Simulation summary

Calculations on the reaction NH3* + Cl* → NH2* + HCl* on Si-terminated ZrSi2(021) (axes c < a < b) with harmonic transition-state theory on r2SCAN+rVV10//rev-vdW-DF2 (remark: the same calculation in rev-vdW-DF2 missed its lab check on barriers) yield a log10 of the forward reaction rate per site in s⁻¹ at unit coverages and 200 °C of 0.4, a log10 of the forward reaction rate per site in s⁻¹ at unit coverages and 300 °C of 2.5, a log10 of the forward reaction rate per site in s⁻¹ at unit coverages and 400 °C of 4.0 and a log10(k_rev/s⁻¹) at 300 °C, per site at unit coverages of 9.5.
With harmonic transition-state theory on r2SCAN+rVV10//rev-vdW-DF2, we obtain for the reaction Ru(cyclo[CH2CHCHCHCHCH])(PhEt)* → Ru(PhEt)* + cyclo[CH2CHCHCHCHCH]* on Ru(0001) (PhEt: ethylbenzene) (remark: the same calculation in rev-vdW-DF2 missed its lab check on barriers; the saddle has no imaginary mode on a rigid slab; the barrier may be far too high, as the path may not begin at the reactant's lowest pose; DFT didn't follow the whole path) a log10 k_fwd (s⁻¹) at 200 °C of 0.2, a log10 k_fwd (s⁻¹) at 300 °C of 2.4, a log10 k_fwd (s⁻¹) at 400 °C of 4.0 and a log10(k_rev/s⁻¹) at 300 °C, per site at unit coverages of -4.0.
Calculations on Ni_3 on single-layer MoS2 (lowest heaped or upright form) with r2SCAN+rVV10 yield a d_min(Ni-Ni) in the cluster of 2.34 Å, a d_min(S_surf) of 2.09 Å, a qB(cluster) of 0.70 e, a net Hirshfeld spin moment of the cluster of 2.0 Bohr magnetons and an adhesion energy relative to the free cluster frozen in its supported geometry (positive = bound) of 5.00 eV.
With PBEsol, we obtain for polar orthorhombic (Pca21) ZrO2 with Y on 6.25% of the cation sites and compensating vacancies on 1.56% of the O sites ((001) film at -1% biaxial strain, one quasi-random Zr30Y2O63 cell, single domain, axis 1 the long one and 3 along the polarization as counted from fluorite) (remark: not checked against measurements) a piezoelectric modulus e33 of -1.11 C m⁻², a piezoelectric modulus e31 of -0.68 C m⁻², a piezoelectric modulus e32 of -1.68 C m⁻², a piezoelectric modulus e15 of -0.07 C m⁻² and a piezoelectric modulus e24 of 0.82 C m⁻².
Calculations on an O atom (of a hydroxyl; neighbours In at 2.10 Å (which has 5 O), In at 2.17 Å (5 O), In at 2.27 Å (6 O); H at 0.997 Å; 1.0 Å from the defect) at interstitial H (charge +1; as a hydroxyl; nearest metals In at 2.4 Å, In at 2.5 Å, Ga at 2.6 Å, In at 2.8 Å and In at 3.0 Å) in a-InGaZnO (In:Ga:Zn = 2:1:1) with LAK ΔSCF on r2SCAN geometries (remark: a learned potential made the glass; without the cell's charged background, about 0.2 eV higher per unit of positive charge) yield an O 1s chemical shift in binding energy, referenced to the average of all O sites in the defect-free film of 1.94 eV.
With HSE06-D3(BJ)//r2SCAN+rVV10, we obtain for the reaction Ru(EtCp)2 → Ru(EtCp)* + EtCp* (Ru(EtCp)2 = bis(ethylcyclopentadienyl)ruthenium) on amorphous HfO2 with 6.7 OH per nm² (1.19 nm² cell) (remark: r2SCAN+rVV10 missed its lab check on barriers; crowded by its periodic images; one patch of a glass that a learned potential made; the saddle may be that of another motion) an activation energy from the adsorbed state of 3.33 eV.
With ωB97X-D3(BJ), we obtain for gaseous GaMe2(NEt2)⁻ (doublet, anion of: (diethylamido)dimethylgallium) (remark: the ion is at best metastable) a distance from the gallium centre to a ligand carbon atom of 2.029 Å, a d(Ga–N) of 1.934 Å, a θ(C–Ga–C) of 113 deg and a carbon–gallium–nitrogen angle of 107 deg.
With r2SCAN ΔSCF on r2SCAN+rVV10 geometries, we obtain for a surface Ni atom (bonded to 5 Si; 0.1 Å below the surface's top heavy atom; one of 4 alike) of clean NiSi(010) (Pnma setting, b the shortest axis) (remark: its lab check passed, but had no case like this; the thin slab distorts; the surface is metastable, as it has a lower form) a ΔEB(Ni 2p3/2) relative to the substrate line of -0.92 eV, an initial-state term of ΔEB(Ni 2p3/2) relative to the substrate line of -0.83 eV and a final-state term of ΔEB(Ni 2p3/2) relative to the substrate peak of -0.09 eV.
Calculations on gaseous TaOBr (name: bromooxotantalum) with CCSD(T)//ωB97X-D3(BJ) (remark: not checked against measurements; a ground state's spin is unsure) yield a vertical ionization energy of 7.98 eV, an adiabatic ionization energy of 7.78 eV, a VEA of 1.90 eV and an AEA of 2.02 eV.
Calculations on the SiON wet-etch step in which HF cleaves the Si-N bond of the model cluster Si(OSiH3)2(NH2)-NHSiH3 in water (3 further explicit waters, etchant at 1 mol/L, associative path) with ωB97M-V/C-PCM//B3LYP-D4 (remark: this method missed its lab check) yield a reactant-complex free energy at 25 °C, referenced to the free reactants of 22.7 kJ mol⁻¹, a first transition-state free energy referenced to the reactants at infinite separation (silicon–fluorine bond formation, 25 °C) of 30.6 kJ mol⁻¹, a G(first intermediate, adduct) − G(separated reactants) at 25 °C of -17.7 kJ mol⁻¹, a G(TS2) − ΣG(isolated reactants) for the Si–O bond-forming step at 25 °C of 14.3 kJ mol⁻¹, a Gibbs free energy of the second intermediate (adduct) relative to the separated reactants at 25 °C of 7.9 kJ mol⁻¹ and a ΔG(TS3, 2 H transfers) vs. separated reactants at 25 °C of 34.4 kJ mol⁻¹.
Calculations on the (C_{Si} + K_{i}) complex in low quartz (SiO2) (charge +1, C1 symmetry, atom: the defect's C, with 4 O and 1 K as neighbours) with r2SCAN (remark: may depend on the cell's size and k-points) yield an Einstein wavenumber ν̃_E in the stiffest direction with the remaining atoms held fixed of 1049 cm-1, a second-highest vibrational wavenumber from the single-atom partial Hessian (all other atoms frozen) of 920 cm-1 and a lowest principal Einstein frequency of the atom with the rest of the lattice held fixed of 813 cm-1.
Calculations on an isolated pair of neutral Mn and Sr atoms (lowest electronic state found, relative to the separate atoms) with scalar-relativistic LDA (remark: not checked against measurements) yield a V(r = 1.2 Å) of 41.70 eV, a V(r = 1.3 Å) of 25.76 eV, a V(r = 1.4 Å) of 15.74 eV, a V(r = 1.5 Å) of 9.547 eV, a V(r = 1.6 Å) of 5.787 eV and a V(r = 1.8 Å) of 1.789 eV.
Calculations on the dissociation of gaseous CuCl(C2H4) into CuCl and C2H4 with CCSD(T)//ωB97X-D3(BJ) (remark: not checked against measurements) yield a 0 K bond dissociation energy of 1.80 eV.
With r2SCAN, we obtain for Au migration by the interstitial mechanism in zinc-blende SiGe (space group F-43m) (an ordered alloy, path: the lowest for long-range travel, charge -1) (remark: a rival form or path lies close; not checked against measurements) a migration energy Em at ΔV/V0 = -1.5% (hydrostatic) of 0.666 eV, a migration energy Em at ΔV/V0 = +1.5% (hydrostatic) of 0.657 eV, a migration energy at -2% biaxial strain in the (001) plane for the most favorable orientation of 0.617 eV and an activation energy for migration in the most favorable orientation, uniaxially stressed along [110] to -1% strain of 0.642 eV.
With CCSD(T)//ωB97X-D3(BJ), we obtain for the gas-phase dissociation InMe(OiPr) → In(OiPr) + CH3 (remark: not checked against measurements) a 0 K bond dissociation energy of 0.59 eV.
Calculations on gaseous Cr(PF3)2⁻ (anion of: bis(trifluorophosphine)chromium) with ωB97M-V//ωB97X-D3(BJ) yield a GS spin multiplicity of 6.
Calculations on brookite-type TiO2 in which germanium replaces 3 of the titanium atoms in 8 formula units (one quasi-random cell, stress-free, space group P1) with r2SCAN+rVV10 (remark: not checked against measurements; the brookite cell's phonons weren't tested) yield an average length of the bonds to titanium of 1.941 Å, a Ti effective coordination number of 5.8, an average length of the bonds to germanium of 1.895 Å and a Ge effective coordination number of 6.
Calculations on interstitial Si in zinc-blende GaP (space group F-43m) (charge +2, no free-carrier scattering, 1e20 defects/cm³) with r2SCAN + T-matrix and Boltzmann transport (remark: this method missed its lab check on dopants that give free carriers; the defect's scattering is probably a little low) yield a κph at T = 200 K of 80.4 W/(m·K), a κph at T = 400 K of 42.2 W/(m·K) and a κph at T = 600 K of 29.0 W/(m·K).
With ωB97M-V//ωB97X-D3(BJ), we obtain for the gas-phase dissociation ZnEt(NEtMe) → Zn(NEtMe) + C2H5 (remark: not checked against measurements) a 0 K bond dissociation energy of 3.02 eV.
Calculations on MoCl5 adsorbed on a full inhibitor layer of butylphosphonic acid (bound by BuPO3H2 → PC4H10O3* + ½ H2; 5.4 per nm²), less one molecule per cell, on clean W(110) (1.48 nm² cell, gas at 10 Pa) with transition-state theory on optB88-vdW//r2SCAN+rVV10 (remark: not checked against measurements; the adsorbed precursor is ionized, so this holds only at about one per cell; the reference layer relaxed to a lower form; with estimated vibrations) yield a common logarithm of the fraction of sites occupied by the intact molecule at equilibrium at 400 °C, disregarding reactions of 0.0.
Calculations on the reaction N-H* + Ru(EtCp)(NC4H4) → N-Ru(EtCp)* + pyrrole (Ru(EtCp)(NC4H4) = (ethylcyclopentadienyl)(pyrrolyl)ruthenium) at a full inhibitor layer of acetic acid (bound by AcOH + NH2* → C2H3O2* + NH3; 4.3 per nm²) on amorphous Si3N4 with 4.3 NH2 and 4.3 NH per nm² (1.16 nm² cell, gas at 10 Pa) with transition-state theory on HSE06-D3(BJ)//r2SCAN+rVV10 (remark: not checked against measurements; its edge-sharing tetrahedra may be unusually reactive; one patch of a glass that a learned potential made; the slab has a lower form; with estimated vibrations) yield an Arrhenius activation energy of the surface reaction starting from the adsorbed state at 250 °C of 2.29 eV, a log10 of the surface reaction rate constant relative to the adsorbed state, k in s⁻¹, T = 250 °C of -9.8, a decadic logarithm of the reverse reaction rate constant, k in s⁻¹, at 250 °C of 8.1, an Ea for desorption of the gaseous product (Arrhenius, 250 °C) of 1.02 eV, a common logarithm of k_des in s⁻¹ for the volatile product at 250 °C of 8.8 and a log10 of the probability of reaction per gas-surface collision at 250 °C of -20.2.
With PBEsol, we obtain for SrMg (space group Pm-3m) (r2SCAN structure) a product of bulk resistivity and electron mean free path, ρ₀λ, for constant mean free path of 15.7 ×10⁻¹⁶ Ω m².
With PBEsol, we obtain for polar orthorhombic (Pca21) HfO2 with Mg on 3.12% of the cation sites and compensating vacancies on 1.56% of the O sites ((001) film at -2% biaxial strain, one quasi-random Hf31MgO63 cell, single domain, axis 1 the long one and 3 along the polarization as counted from fluorite) (remark: not checked against measurements) a piezoelectric strain coefficient d33,f of a clamped thin film, normal to the film plane of -1.40 pm/V.
Calculations on the reaction SiCl* + H* → HCl* + Si* on Co/Si-terminated CoSi(100) precovered with 16.2 Si per nm² (1.17 nm² cell) with RPBE//rev-vdW-DF2 (remark: the barrier may be far too high, as the path may not begin at the reactant's lowest pose; the surface itself rearranges; the layer rearranges into a lower form than its reference; the layer is metastable; it binds differently on the clean surface) yield a transition-state destabilization relative to the clean surface, both energies referenced to the gas (positive = less stable) of 0.06 eV.